DFT results

CdRh2Se4 in Fd-3m
functional: r2SCAN
magnetic moment: 0.00 μB per atom

GaP grown in a hydrogen ambient (10^−2 bar, 1000 °C, anion share 0.7) with Mg at a doping level of 10^17.5 cm⁻³
functional: VASP (PBEsol with hybrid band edges)
log10 of the holes per cm³: 17.45
acceptor level: 0.0392 eV
supersaturation: -0.462 eV

Bi3O2Cl5 in P-1
functional: HSE06+D3
theoretical least direct gap: 4.28 eV
density: 6.02 g/cm³

SrRh2Sb2 in I4/mmm
functional: r²SCAN+rVV10
volume: 22.5 Å³ per atom

Hf2Pd in I4/mmm
functional: r2SCAN
density: 13.31 g/cm³
energy above competing phases: -59 meV/atom
cohesive energy: 6.12 eV/atom
states at Fermi level: 0.58 per eV per atom

TiPt2Au in P4/nmm
functional: r2SCAN
volume: 15.7 Å³ per atom

Rb2Ta3S6 in P-62m, no spin
functional: r²SCAN+rVV10
volume: 22.0 Å³ per atom

RaNiPdSi2(0 0 1) slab in Pbcm, spin-restricted
functional: r²SCAN+rVV10
surface energy: 0.91 J/m²

NaScHfO4 in Pmc2_1
functional: r2SCAN
volume: 12.1 Å³ per atom

cotunnite-type strontium chloride
functional: r²SCAN+rVV10
density: 3.47 g/cm³
energy above competing phases: -278 meV/atom
cohesive energy: 4.45 eV/atom
observed: SrCl2 (Fm-3m): density 3.05 g/cm³ (given as specific gravity), cohesive energy 302.7 kcal/mol, or 4.375 eV per atom (298 K)

AcNiGe2(1 0 2) slab in Pmmn, spin-restricted
functional: r2SCAN
surface energy: 1.00 J/m²

Sc2Ni2Pb(1 1 1) slab in Cmmm, spin-restricted
functional: r2SCAN
work function: 3.77 eV

TlLaO2 in P-3m1
functional: r²SCAN+rVV10
magnetic moment: 0.00 μB per atom

Ba8Ge8H3 in Cmm2
functional: r²SCAN+rVV10
magnetic moment: 0.00 μB per atom

BiMnSbO6 in P312
functional: r²SCAN+U
volume: 12.7 Å³ per atom

RbBe2F5 in P4_132
functional: r2SCAN
density: 2.89 g/cm³
energy above competing phases: 17 meV/atom
cohesive energy: 5.01 eV/atom

TiCoGa5 in P4/nmm
functional: r2SCAN
remark: the magnetic order is undecided
magnetic moment: 0.00 μB per atom

K2GeF6:Mn⁴⁺ at 6 GPa
functional: embedded-cluster CASCI(3,5) on r²SCAN orbitals
²E level: 1.800 eV
Stokes shift of ⁴T2: 0.371 eV
emission energy: 1.800 eV

NC–Si(O)–NH–Si–CH3 dimers at +1% strain
functional: VASP (PBE, half hole)
Si 2p shift of the right atom: 0.73 eV

PbHfO3 in Ima2
functional: r2SCAN
formation energy: -2.76 eV per atom

BaCeN2 in R-3m
functional: r2SCAN
magnetic moment: 0.00 μB per atom

GaAlTe5 in I-4
functional: r²SCAN+rVV10
volume: 31.7 Å³ per atom

SrPt2Sb2(1 0 1) slab in P4/nmm
functional: r2SCAN
work function: 3.16 eV

PbTaSe2(0001) slab in P-6m2
functional: PBE
surface energy: 0.26 J/m²

NaAg2BiCl6 in R-3
functional: r²SCAN+rVV10
formation energy: -1.17 eV per atom

GaSb grown in a hydrogen ambient (10^−1 bar, 550 °C, anion share 0.75) with Zn at a doping level of 10^19.56 cm⁻³ and given a post-growth anneal at 400 °C
functional: VASP (PBEsol with hybrid band edges)
remark: in holes, at the solubility limit
log10 of the doping limit per cm³: 20.27

Zr2RePd in Fm-3m
functional: r²SCAN+rVV10
magnetic moment: 0.00 μB per atom

YPtP(0001) slab in P-6m2
functional: r2SCAN
surface energy: 1.71 J/m²

Pb5Cr2V2O16 in C2, no spin
functional: r²SCAN+rVV10
formation energy: -1.91 eV per atom

spinel lithium tetrachlorozincate
functional: DD-RSH-CAM with spin-orbit coupling
theoretical excess of the least direct gap over the band gap by DD-RSH-CAM: 0.00 eV

ThZn2 in P6/mmm
functional: PBE
magnetic moment: 0.00 μB per atom

Na2CoIrS4 in C2/m
functional: r²SCAN+rVV10
theoretical band gap: 0.70 eV